Simulation summary

At the r²SCAN+rVV10 level, a C atom (in C2F2; bonded to F and C, and to N of the surface) of reacted hexafluorobutadiene (split into C2F3 (on N and Si), C2F2 (on N and Si) and F (on Si)) on pristine β-Si₃N₄(0001) (surface concentration Γ = 0.67 nm⁻²) (remark: the surface is metastable, as it has a lower form; other products may be lower) shows a bond length C-F of 1.34 Å, a bond length C-C of 1.35 Å, a bond length C-N (to the surface) of 1.38 Å and a height above the adsorbate-free surface's top heavy atom of 0.9 Å.